We ran PET-OMat-S (machine-learned potential) on Cs6CoZnCl10 (I-42m, #121) and found that its lowest zone-centre optic mode frequency (negative when imaginary) is 22.61 cm^-1.

We ran DFT-PBE on FeRuCo6Si8 (R3) and found that its maximum spin magnetic moment on a single atom is 0.434 μB.

We ran EAM (force field) on NiCuAl (F-43m, #216) and found that its c11 is 119.0 GPa, its c12 is 102.7 GPa and its c44 is -2.74 GPa.

Experimentally, Ni (Fm-3m) has a density of 8.908 g/cm³ (298 K). Experimentally, Ni (cubic, Fm-3m) has a = 3.52 Å (300 K). When Ni (Fm-3m) (no spin) is calculated with DFT-PBEsol, the lattice constant a is 3.456 Å, the ρ is 9.447 g/cm³ and the average nearest-neighbor distance is 2.444 Å.

When Li4SrSe2I2 (P4/mmm) is calculated with DFT-PBEsol, the reciprocal of the direction-averaged inverse hole effective mass is 0.658 m₀, the arithmetic mean of the Voigt and Reuss shear moduli is 10.72 GPa, the polycrystalline Young's modulus (Hill) is 28.04 GPa, the c11 is 43.22 GPa and the c12 is 19.97 GPa.

When WV3Se4Te4 (P3m1, #156) is calculated with DFT (LDA), the magnetization M is 0.20 μB/atom.

When WMoO6 (Amm2) (+3% biaxial strain in the (001) plane) is calculated with vdW-DF-C09, the E_strain is 31.15 meV per atom and the average in-plane stress (tensile positive) is 13.45 GPa.

When MnZnSb2O7 (C2, #5) is calculated with DFT-r2SCAN, the volume per atom is 14.3 Å3/atom.

When SrSn2 (P6/mmm, #191) is calculated with PBEsol+D3(BJ) (remark: without LO-TO splitting), the highest-frequency Γ mode without LO–TO splitting is 159 cm^-1.

When BaAlGaO3F2 (P-62c) is calculated with DFT-PBEsol, the volume per atom is 13.0 Å3/atom.

We ran DFT-PBE on Re3B (Cmcm, #63) (at 6 GPa) and found that its density of states within about 0.2 eV of the Fermi energy is 0.548 states/eV per atom.

We ran PBE+D3(BJ) on PbS2 (P42/nmc) (remark: doubtful) and found that its lattice constant c is 9.289 Å.

When WTiRu2O8 (P2/m, #10) (-1.5% uniaxial strain along [001]) is calculated with DFT-r2SCAN, the density of states within about 0.4 eV of the Fermi energy is 0.527 states/eV per atom, the E_strain is 1.090 meV per atom and the uniaxial stress (tension positive) is -1.738 GPa.

We ran DFT-PBEsol on a 2D sheet of Hf3VSSe7 (on the lattice of Hf3ZrSSe7) and found that its magnetization M is 0.09 μB/atom.

We ran DFT-PBE on HfSnO4 (Cmmm, #65) (+3% uniaxial strain along [100]) (remark: doubtful) and found that its total (electronic + ionic) dielectric constant is 19.5.

When NbPtAl2 (I-4m2, #119) is calculated with DFT-PBEsol, the ρ is 9.193 g/cm³, the average nearest-neighbor distance is 2.693 Å, the lattice constant a is 3.808 Å, the lattice constant c is 8.519 Å and the average Pt-site bond length (12 nearest neighbors) is 2.802 Å.

When Al2BiPO8 (P222, #16) is calculated with PBE+D3(BJ), the lattice constant a is 4.823 Å, the cell length b is 5.571 Å, the lattice constant c is 6.917 Å, the ρ is 3.770 g/cm³ and the average nearest-neighbor distance is 1.736 Å.

When CoCuAl2 (P4/mmm, #123) is calculated with SevenNet-0 (machine-learned potential) (remark: doubtful: it relaxed to a cell whose proportions differ from the given one's by over 8%), the c44 is 59.28 GPa, the ν (Hill average) is 0.388, the polycrystalline longitudinal elastic wave velocity v_l is 5.855 km s⁻¹, the shear sound speed (polycrystalline) is 2.509 km s⁻¹ and the θ_D^el is 363.6 K.

When Ge2CdZnO4 (Cm, #8) is calculated with MACE-MPA-0 (machine-learned potential), the incompressibility is 19 GPa.

We ran SevenNet-l3i5 (machine-learned potential) on Li2TiMoO6 (R-3, #148) and found that its arithmetic mean of the Voigt and Reuss shear moduli is 76.41 GPa, its polycrystalline Young's modulus (Hill) is 193.6 GPa, its c11 is 244.3 GPa, its c12 is 73.56 GPa, its c13 is 97.09 GPa and its c33 is 220.5 GPa.

We ran DFT-PBEsol on Li3InN2 (I41/amd, #141) and found that its formation enthalpy is -0.18 eV/atom.

We ran DFT-PBE on Mg4SSeTe2 (R3m, #160) and found that its ρ is 3.268 g/cm³, its average nearest-neighbor distance is 2.618 Å, its lattice constant a is 4.356 Å, its lattice constant c is 42.99 Å and its average Mg-site bond length (4 nearest neighbors) is 2.679 Å.

When Li2MnO2 (P-3m1) (+1% uniaxial strain along [0001]) is calculated with rigid-ion Morse (force field), the lowest zone-centre optic mode frequency (negative when imaginary) is 209.8 cm^-1.

When TaNbP2 (P3m1, #156) is calculated with WC (remark: doubtful: it includes the strain energy of another functional's geometry), the formation enthalpy is -0.64 eV/atom.